Calculated properties

## InVO4 in Cmcm, Se substituting for V, 1 in 6
DFT (PBEsol) results
net μ_spin per cell: 1 μB
highest spin magnetic moment among all atomic sites: 0.208 μB

## corundum-type Ga2O3, Cd_Ga, on 1 of 28 sublattice sites
r2SCAN meta-GGA results
net μ_spin per cell: 1 μB
highest spin magnetic moment among all atomic sites: 0.114 μB

## Al6Cu2CoIr in P3m1, Co_Al⁰ (next to 6 Al, 3 Co and 3 Cu), calculated in a cell of 40 atoms
DFT (PBEsol) results
remark: doubtful
net μ_spin per cell: 2.526 μB

## AlCsH2 in Cmcm, V_H⁰, calculated in a cell of 64 atoms
SCAN+rVV10 results
net μ_spin per cell: 1 μB
highest spin magnetic moment among all atomic sites: 0.110 μB

## WK3O3F3 in R3, Cl_O, on 1 of 9 sublattice sites
DFT (PBEsol) results
net μ_spin per cell: 1 μB

## HCrO2 in Cc, V_O⁰ (site 1 of 2), calculated in a cell of 32 atoms
r2SCAN meta-GGA results
net μ_spin per cell: 0.000 μB
highest spin magnetic moment among all atomic sites: 2.523 μB

## 4H-Ge in P6_3/mmc, W_Ge (site 2 of 2), on 1 of 32 sublattice sites
r2SCAN meta-GGA results
net μ_spin per cell: 2 μB
highest spin magnetic moment among all atomic sites: 1.297 μB

## CdCs3Cl5 in I4/mcm, Cs_i⁰, calculated in a cell of 36 atoms
MS0 results
net μ_spin per cell: 1.002 μB
highest spin magnetic moment among all atomic sites: 0.279 μB

## In2Si2O7 in Fd-3m, Mo substituting for Si, 1 in 8
SCAN+rVV10 results
net μ_spin per cell: 2 μB
highest spin magnetic moment among all atomic sites: 1.627 μB

## MgPdCuO4 in Imma, Au substituting for Cu, 1 in 4
DFT (PBEsol) results
remark: doubtful: the moment doesn't fit the electron count, so bands are partly filled on this k-mesh
net μ_spin per cell: 2.359 μB
highest spin magnetic moment among all atomic sites: 0.565 μB

## scheelite-type MoBaO4 in I4_1/a, Mg_Mo, on 1 of 4 sublattice sites
PBEsol+U results
remark: doubtful: the result may owe much to the strain of another method's geometry
net μ_spin per cell: 2 μB
highest spin magnetic moment among all atomic sites: 0.426 μB

## CuInHfSe4 in Imma, Mn substituting for Cu, 1 in 4
SCAN+rVV10 results
remark: doubtful: the moment doesn't fit the electron count, so bands are partly filled on this k-mesh
net μ_spin per cell: 5.323 μB
highest spin magnetic moment among all atomic sites: 4.353 μB